We ran r²SCAN on the 119Sn Mössbauer spectrum of AsP2Sn3 [I4/mmm] and found that its site-averaged isomer shift δIS (CaSnO3 or SnO2 reference) is 2.47 mm/s.

When the 119Sn Mössbauer spectrum of Ga5In2Sn2 [C2/m] is calculated with r²SCAN, the site-averaged isomer shift δIS (CaSnO3 or SnO2 reference) is 2.68 mm/s.

When the 119Sn Mössbauer spectrum of SrSn3 [R-3m] is calculated with r²SCAN, the site-averaged isomer shift δIS (CaSnO3 or SnO2 reference) is 2.52 mm/s.